Cl-terminated Si(001)-(2×1) stepped surface whose SB step edges are rebonded, reaction SiH3(g) + Cl* → SiH3Cl(g) (abstraction by a radical) at a surface Si atom that is rebonded to a step, 4.73 nm² surface cell by HSE06-D3(BJ)//r2SCAN+rVV10 (remark: not checked against measurements; an electron probably moves on adsorption; its electronic state is in doubt; the surface has already gained unpaired spins) => adsorption energy before reaction (negative if bound) -0.86 eV
α-cristobalite SiO2(101) with 4.9 NH2 per nm², reaction N-H* + AlCl3 → N-AlCl2* + HCl (first ligand exchange), 1.63 nm² cell by rev-vdW-DF2//r2SCAN+rVV10 (remark: not checked against measurements; the surface is metastable, as it has a lower form) => adsorption energy before reaction (negative if bound) -2.15 eV, reaction energy from separated reactants to separated products -0.77 eV, energy of the separated products relative to the separated reactants, at the best site found -0.83 eV, energy of reaction from isolated reactants to adsorbed products, before any product desorbs -1.25 eV, energy cost of desorbing the gaseous product from the surface 0.48 eV
β-Si3N4(0001) with 6.0 NH2 and 6.0 NH per nm², reaction N-Zr(NMe2)3* + NH3 → N-Zr(NH2)(NMe2)2* + HNMe2 (co-reactant's ligand exchange; following N-H* + Zr(NMe2)4 → N-Zr(NMe2)3* + HNMe2; the grafted Zr is bonded to one NH and one NH2 of the surface), 1.50 nm² cell by ωB97M-V//r2SCAN+rVV10 (remark: not checked against measurements) => adsorption energy before reaction (negative if bound) -0.65 eV, reaction energy from separated reactants to separated products 0.26 eV, energy of the separated products relative to the separated reactants, at the best site found -0.02 eV, energy of reaction from isolated reactants to adsorbed products, before any product desorbs -0.45 eV, energy cost of desorbing the gaseous product from the surface 0.71 eV
H-terminated Si0.5Ge0.5(100)-(2×1) with one H per dimer atom, etch step (*GeH)(*Si)2SiH + H2O(g) → (*GeH)(*Si)SiH(OH) + *SiH (H2O breaking the Si-Si back bond), initial d(Si–H) = 1.49 Å, d(Si–Si) = 2.35 and 2.36 Å, d(Si–Ge) = 2.46 Å at the reacting Si, 2.36 Å bond cleaved, 1.22 nm² supercell by rev-vdW-DF2//r2SCAN+rVV10 (remark: not checked against measurements; one random arrangement of the alloy) => reactant adsorption energy (negative if bound) -0.22 eV, ΔE_rxn from isolated reactants to product -0.12 eV, reaction energy at the most favourable site found (product relative to separated reactants) -0.16 eV
otherwise H-covered 4H-SiC(11-20), reaction H(g) + Cl* → HCl(g) (abstraction by a radical) at a surface Si atom, H bonded to a neighbouring C, A = 1.07 nm² per cell by ωB97M-V//r2SCAN+rVV10 (remark: not checked against measurements) => adsorption energy before reaction (negative if bound) 0.04 eV, reaction energy from separated reactants to separated products 0.45 eV, energy of reaction from isolated reactants to adsorbed products, before any product desorbs 0.30 eV, energy cost of desorbing the gaseous product from the surface 0.15 eV
hydroxylated monoclinic HfO2(-111), with 2.3 terminal OH and 2.3 bridging OH per nm², reaction O-H* + Hf(MeCp)2Me(OMe) → O-Hf(MeCp)2(OMe)* + CH4 (first ligand exchange), 1.31 nm² cell by RPBE//r2SCAN+rVV10 (remark: not checked against measurements) => adsorption energy before reaction (negative if bound) 1.45 eV, energy of the separated products relative to the separated reactants, at the best site found -1.04 eV
clean GaAs(111)B(2×2) slab, reaction In(CH3)3(g) → In(CH3)2* + CH3* (dissociative adsorption) at two atoms of one trimer (bare As and bare As), 1.66 nm² surface cell by r2SCAN+rVV10 (remark: not checked against measurements) => adsorption energy before reaction (negative if bound) -0.59 eV, reaction energy relative to the separated reactants, product at the best site found -1.20 eV
fluorinated α-Al2O3(0001), with 15.3 F per nm², ligand transfer F* + SiHCl(CH3)2 → Cl* + SiHF(CH3)2, which hands Cl to a top Al atom (originally bonded to 3 O and 3 F), 1.37 nm² cell by rev-vdW-DF2//r2SCAN+rVV10 (remark: not checked against measurements) => adsorption energy before reaction (negative if bound) -0.25 eV, energy of reaction from isolated reactants to desorbed products, with the surface in its most stable structure found 0.74 eV
Ge(100)-2×1 covered by SH and H (one each per dimer), same-side SH arrangement along the dimer row, reaction S-H* + Hf(NMe2)4 → S-Hf(NMe2)3* + HNMe2 (first ligand exchange), 1.28 nm² surface cell by RPBE//r2SCAN+rVV10 (remark: not checked against measurements; the reference surface relaxed to a lower form) => adsorption energy before reaction (negative if bound) 0.59 eV, reaction energy from separated reactants to separated products -0.35 eV, energy of reaction from isolated reactants to adsorbed products, before any product desorbs 0.19 eV, energy cost of desorbing the gaseous product from the surface -0.54 eV
bare β-Ga2O3(010), ligand transfer O* + SOCl2 → O-SOCl* + Cl*, which hands Cl to a top Ga atom (originally bonded to 3 O), 1.37 nm² cell by RPBE//r2SCAN+rVV10 (remark: not checked against measurements; the surface is metastable, as it has a lower form) => adsorption energy before reaction (negative if bound) -0.11 eV, reaction energy referenced to the separated reactants -1.46 eV, reaction energy relative to the separated reactants, at the most favorable site found -2.12 eV
clean Si0.75Ge0.25(001)-2×1, strained to the lattice of Si (−1.0%), reaction SiH2Cl2(g) → SiHCl2* + H* (dissociative adsorption) at the two atoms of one dimer (bare Ge and bare Ge), 2.36 nm² cell by rev-vdW-DF2//r2SCAN+rVV10 (remark: not checked against measurements; one random arrangement of the alloy) => adsorption energy before reaction (negative if bound) -0.44 eV, energy of reaction, from isolated reactants to product -1.49 eV
GaN(0001), with OH on three in four of the top Ga atoms and H2O on the rest, reaction O-H* + SiMe3(NMe2) → O-SiMe3* + HNMe2 (first ligand exchange), 1.05 nm² surface cell by ωB97M-V//r2SCAN+rVV10 (remark: not checked against measurements; the polar slab has an unscreened field) => adsorption energy before reaction (negative if bound) -0.65 eV, reaction energy from separated reactants to separated products -0.63 eV, energy of reaction from isolated reactants to adsorbed products, before any product desorbs -0.97 eV, energy cost of desorbing the gaseous product from the surface 0.34 eV
otherwise H-terminated Ge(001)-(2×1), reaction PH3(g) → PH2* + H* (dissociative adsorption; PH2 goes to the Ge atom and H to the Sn atom) at the two atoms of one dimer (bare Ge and bare Sn), 2.56 nm² surface cell by HSE06-D3(BJ)//r2SCAN+rVV10 with a ωB97M-V cluster correction (remark: not checked against measurements) => adsorption energy before reaction (negative if bound) -1.03 eV, energy of reaction, from isolated reactants to product -1.46 eV
bare rutile-phase TiO2(110) slab, etch step F2(g) → F (on 1 O) + F (on 1 Ti) (F2 breaking its F-F bond), 1.15 nm² surface cell by RPBE//r2SCAN+rVV10 (remark: not checked against measurements; sensitive to the slab's thickness) => adsorption energy before reaction (negative if bound) 0.14 eV, reaction energy referenced to the separated reactants -1.95 eV
bare InAs(110), reaction HfCl4 → HfCl3* + Cl* (dissociative adsorption), 1.57 nm² cell by ωB97M-V//r2SCAN+rVV10 (remark: not checked against measurements) => adsorption energy before reaction (negative if bound) -1.36 eV, energy of reaction, from isolated reactants to product -0.93 eV
bare AlN(11-20) surface, reaction In(CH3)3(g) → In(CH3)2* + CH3* (dissociative adsorption; In(CH3)2 goes to the N atom and CH3 to the Al atom) at two bonded surface atoms (bare Al and bare N), 1.07 nm² surface cell by RPBE//r2SCAN+rVV10 (remark: not checked against measurements) => adsorption energy before reaction (negative if bound) -0.70 eV